Computed values

mBEEF predicts that monoclinic Ag5InO4 (#10) has a density of states within about 0.2 eV of the Fermi level of 0.362 states/eV per atom.